| Crystal | Symmetry | Functional | Remark | Heat of formation [eV per atom] |
|---|---|---|---|---|
| MnV3NbTa | R3m | GGA-PBE | - | -0.2 |
| PbSrHf2O6 | Pmm2 | WC | doubtful: it includes the strain energy of another functional's geometry | -3.0 |
| AuPr2O4 | I4/mmm | SevenNet-l3i5 (machine-learned potential) | - | -2.3 |
| NbSi4C4Sn | Imm2 | GGA-PBE | - | 0.3 |
| AgAuNi2 | Pmm2 | GGA-PBEsol | - | 0.2 |
| Hg2MgO3 | Cmc21 | r²SCAN+rVV10 | doubtful: it includes the strain energy of another functional's geometry | -1.2 |
| BaSnO2Se | P4/mmm | PBE+D3(BJ) | - | -1.5 |
| TlAu2Y | Fm-3m | AM05 | - | -0.6 |